Experimentally, unstrained CuGaTe2 (chalcopyrite, I-42d) has a band gap of 1.24 eV.
Task: estimate the HSE06+D3(BJ) result for CuGaTe2 (copper gallium ditelluride) (Pm, no. 6) (under biaxial strain of -1.6% in the (001) plane) (remark: doubtful).
Answer: calculated minimum direct band gap 0.975 eV

Q: What does HISS give for ZnCdMnNbO6 (P1, no. 1) ((100)-layered antiferromagnetic order)?
A: The V/N is 11.1 Å3/atom.

Task: estimate the PBEsol result for W5Ag3 (C2/m, no. 12).
Answer: formation enthalpy 0.63 eV atom⁻¹

Q: What does PBEsol give for AlIn2N2P (Imm2, no. 44)?
A: The formation enthalpy is -0.31 eV atom⁻¹.

Task: estimate the HSE12s result for Li2CdSiTe4 (I-42m, no. 121).
Answer: calculated energy gap 2.12 eV

Q: What does PBEsol give for V2AlC MAX phase (P63/mmc) (-2.4% biaxial strain in the (11-20) plane, other dimensions held)?
A: The electronic density of states near the Fermi level (within about 0.2 eV) is 0.517 states/eV per atom, the strain energy is 20.34 meV atom⁻¹ and the average of the two in-plane principal stresses (tension taken as positive) is -12.06 GPa.

Q: What does r2SCAN give for Mg2Y3Al (P-3m1, no. 164)?
A: The a is 5.273 angstrom, the c lattice constant is 6.467 angstrom, the crystal density is 3.651 g cm⁻³ and the mean distance to the closest neighbouring atom is 3.207 angstrom.

Task: estimate the PBEsol result for Ba2SrCu3As3 (R32) (+0.5% uniaxial strain along [11-20]).
Answer: electronic density of states near the Fermi level (within about 0.4 eV) 0.294 states/eV per atom, strain energy 0.193 meV atom⁻¹ and uniaxial stress (+ tensile, − compressive) 0.568 GPa

Q: What does PBEsol give for MnCo2Pb (Fm-3m, no. 225) (uniaxial strain ∥ [001]: -0.75%)?
A: The V/N is 13.5 Å3/atom.

When unstrained CdSiAs2 (I-42d) is measured, the band gap is 1.6 eV.
Task: estimate the HSE06 result for chalcopyrite cadmium silicon diarsenide (ε = +2% along [001], all other strain components zero).
Answer: calculated minimum direct band gap 1.362 eV, hole effective mass (harmonic mean over directions) 0.177 mₑ, strain energy 2.389 meV atom⁻¹ and uniaxial stress (+ tensile, − compressive) 1.789 GPa

Q: What does PET-OMat-S (machine-learned potential) give for InGa6P4Sb3 (Cm, no. 8)?
A: The Θ_D (elastic) is 296.2 K.

Q: What does r2SCAN give for KSeO4 (P-1)?
A: The V/N is 17.0 Å3/atom.

Task: estimate the PBEsol result for Ti3Ni4Ge2Si2 (Immm, no. 71) (under biaxial strain of -2% in the (001) plane).
Answer: V/N 12.7 Å3/atom

Task: estimate the HSE06 result for Zr3Pd4In2 (P-3m1) (at 3 GPa).
Answer: electronic density of states near the Fermi level (within about 0.2 eV) 0.365 states/eV per atom

Q: What does HSE06 give for InBi3STe5 (Cm, no. 8)?
A: The CBM effective mass is 0.18 mₑ.

Q: What does LDA give for LaTlSeTe (P-6m2, no. 187) (under biaxial strain of -1.6% in the (0001) plane)?
A: The calculated minimum direct band gap is 1.988 eV.

Task: estimate the r2SCAN+rVV10 result for NbSnS2Se2 (R3m, no. 160) (under an applied pressure of 3 GPa).
Answer: a 3.495 angstrom, c lattice constant 35.78 angstrom, crystal density 5.708 g cm⁻³ and mean distance to the closest neighbouring atom 2.568 angstrom

Q: What does LDA give for Co2Pt (C2/m, no. 12) (moments alternating up-down-up-down)?
A: The net magnetization is 0.00 μB per atom.

Task: estimate the r2SCAN+D3(BJ) result for Ta2ReS6 (Cm, no. 8).
Answer: bulk elastic modulus 58 GPa

Task: estimate the SCAN result for MgGeS3 (C2/c, no. 15).
Answer: calculated minimum direct band gap 1.884 eV

Q: What does vdW-DF2 give for Mo4SeTe7 (P3m1, no. 156)?
A: The formation enthalpy is -0.14 eV atom⁻¹.

Task: estimate the PBEsol result for Pt6Zn3Al2Ga (Cmmm, no. 65).
Answer: lowest optical phonon frequency at Γ (imaginary shown as negative) 53.86 cm^-1

Q: What does PBEsol give for VCrFe4Pt18 (I4/mmm) (-2.4% biaxial strain in the (001) plane, other dimensions held) (remark: not the ground state)?
A: The mean distance to the closest neighbouring atom is 2.664 angstrom, the smallest first-neighbour distance of platinum is 2.661 angstrom and the maximum first-shell Pt–neighbour separation r_max is 2.717 angstrom.

Q: What does GW (G0W0@r2SCAN) give for SnZnS2 (P6_3mc, no. 186) (in the unit cell of SnZnSe2)?
A: The calculated minimum direct band gap is 2.159 eV.